* ScInF₆ (R3̄, No. 148), (101̄4) facet: r²SCAN surface energy 0.89 J/m²
* ScRh₂Tl (Fm3̄m, No. 225), (111) facet: r²SCAN surface energy 1.75 J/m²
* Ba₃Ga₂N₄ (Pnna, No. 52), (111) facet: r²SCAN surface energy 0.67 J/m²
* Ca₈Mn₃N₈ (C2/m, No. 12), (010) facet: r²SCAN surface energy 0.83 J/m²
* Pt₃Si (Pnma, No. 62), (110) facet: PBEsol surface energy 1.78 J/m²
* BiSc₁₂Al₁₁N₂₄ (Pm, No. 6), (121̄) facet: r²SCAN surface energy 1.58 J/m²
* ordered Hf₀.₇₅Zr₀.₁₂₅Ti₀.₁₂₅ (P6̄m2, No. 187), (213̄1) facet: r²SCAN surface energy 2.05 J/m²
* Ti₇TaN₈ (Fm3̄m, No. 225), (100) facet: r²SCAN surface energy 1.50 J/m²
* realgar (arsenic monosulfide), (001) facet: r2SCAN+rVV10 (remark: perhaps lowered by a distortion) surface energy 0.21 J/m²
* Al5O3N3 (Pmm2), (110) surface: r²SCAN surface energy 2.43 J/m²
* NaSn₃Se₄ (I4/mmm, No. 139), (001) facet: r2SCAN+rVV10 surface energy 0.34 J/m²
* GePN₃ (P2₁, No. 4), (111̄) facet: r²SCAN (remark: may be polar) surface energy 1.77 J/m²
* zinc-blende Sn₀.₅Ge₀.₅, (211) facet: r²SCAN surface energy 0.89 J/m²
* CdHf₂N₃ (Pnma, No. 62), (101) facet: r²SCAN surface energy 0.96 J/m²
* Zr4Pd2O (Fd-3m), (210) surface: PBEsol surface energy 1.99 J/m²
* Li₃Ni₄SbO₈ (C2/m, No. 12), (221̄) facet: r2SCAN+U (remark: may be polar) surface energy 1.67 J/m²
* inverse spinel magnesium orthostannate (Imma, No. 74), (001) facet: r²SCAN surface energy 1.40 J/m²
* K2Ni12As7 (P-6), (11-20) surface, no spin: PBEsol (remark: perhaps lowered by a distortion) surface energy 0.86 J/m²
* Y₄As₃ (I4̄3d, No. 220), (100) facet: r2SCAN+D4 surface energy 1.16 J/m²
* SrZrO3 (Pnma), (101) surface: PBEsol surface energy 1.18 J/m²
* Rh₂Pt (Pnma, No. 62), (001) facet: r²SCAN surface energy 2.46 J/m²
* Cu₂HgSnTe₄ (I4̄2m, No. 121), (111) facet: r2SCAN+rVV10 surface energy 0.48 J/m²
* Sr2CaMoO6 (P21/c), (001) surface: r²SCAN surface energy 1.02 J/m²
* Sc₃Co (Cmcm, No. 63), (041) facet, non-spin-polarized: r²SCAN surface energy 1.17 J/m²